| compound | space group | case | functional | remark | ionization energy [eV] |
|---|---|---|---|---|---|
| Zn2OS | I-42d, no. 122 | (110) surface plane, 5.2 Å thick layer | r²SCAN | - | 6.24 |
| MgPSe3 | - | Bi_Se center in a sheet, site fraction 1/24 | HSE | doubtful | 5.84 |
| NaSe | P6_3/mmc, no. 194 | (11-20) surface plane, 4.7 Å thick layer | HSE | - | 4.57 |
| LiMgBN2 | I-4m2, no. 119 | (100) surface plane, 15.1 Å thick layer | rMS-RPBEl | - | 4.62 |
| BeZnTe2 | Pna21 | (010) surface, 4.1 Å film | HLE17 | - | 7.10 |
| Rb2AgTaS4 | Fddd, no. 70 | (010) surface plane, 13.5 Å thick layer | DFT-LDA | - | 4.79 |
| ordered Sc0.5Al0.5N | P4/nmm, no. 129 | (101) surface plane, 11.5 Å thick layer | r²SCAN+rVV10 | - | 3.08 |
| ordered ReS0.5Te1.5 | P-1, no. 2 | ultrathin sheet, 1 ML | r²SCAN+D3(BJ) | - | 5.00 |
| ordered Sn0.5Ge0.5SSe | Cm, no. 8 | ultrathin sheet, 1 ML | TM | doubtful | 5.92 |
| Hg2Zn2S3Te | P3m1 | (11-20) surface, 6.1 Å film | r²SCAN | - | 5.71 |
| Zr2N2O | I4/mmm | (100) surface, 12.0 Å film | HISS | - | 5.69 |
| Sc2Se3 | - | ultrathin sheet | HSE | - | 6.98 |
| NdSF | P4/nmm | (100) surface, 3.9 Å film | r²SCAN | - | 6.55 |
| CaZnAsCl | R-3m | sheet, 2 layers | r²SCAN+D4 | - | 5.04 |
| CsAlSe2 | C2/c, no. 15 | (001) surface plane, 16.6 Å thick layer | r²SCAN | - | 5.35 |
| InSbGeTe4 | R3m, no. 160 | ultrathin sheet, 2-layer stack | HSEsol | doubtful | 5.63 |
| YWN3 | Cmcm | (001) surface, 9.0 Å film | r²SCAN+rVV10+SOC | - | 6.67 |
| Mg4CuO5 | I4/mmm, no. 139 | (110) surface plane, 4.2 Å thick layer | HSEsol | doubtful: this k-mesh is coarse for a metal | 5.63 |
| BaTeS3 | Pnma | (001) surface, 16.5 Å film | GGA-PBEsol | - | 4.81 |
| LiO2Cl | P42/ncm | sheet, 1 layer | HSE12s | - | 6.42 |
| KBaSb | P6_3/mmc, no. 194 | (11-20) surface plane, 11.9 Å thick layer | DFT-LDA | - | 2.84 |
| Tl2TiCl2Br4 | C2/m, no. 12 | (110) surface plane, 11.5 Å thick layer | vdW-DF2 | - | 6.97 |
| Rb2AgCl7 | C2/m, no. 12 | (010) surface plane, 10.3 Å thick layer | GGA-PBEsol | - | 6.83 |
| MgBeSe2 | P3m1 | (11-20) surface, 11.6 Å film | PBE0@PBE | - | 6.75 |
| CsRbPdSe2 | Imm2 | (100) surface, 11.5 Å film | rev-vdW-DF2 | - | 2.69 |
| Ga4GeSb2Te | I-42m, no. 121 | (100) surface plane, 12.1 Å thick layer | GGA-PBEsol | - | 4.37 |
| BaCaCdAsBi | Cmc2_1, no. 36 | (100) surface plane, 6.8 Å thick layer | GGA-PBEsol | - | 3.85 |
| CaTiF6 | C2/m | (100) surface, 12.3 Å film | HSEsol | - | 10.87 |
| Fr2MoOCl5 | I4mm, no. 107 | (100) surface plane, 7.3 Å thick layer | BEEF-vdW | - | 5.76 |
| ordered In0.4Ga0.4Al0.2N | C2, no. 5 | (100) surface plane, 3.7 Å thick layer | MS1 | - | 5.21 |
| Ga3P2As | Cc | (010) surface, 5.8 Å film | HSE | - | 5.76 |
| ordered In0.5Ga1.5NSb | Cm, no. 8 | (010) surface plane, 5.7 Å thick layer | HSE | - | 5.29 |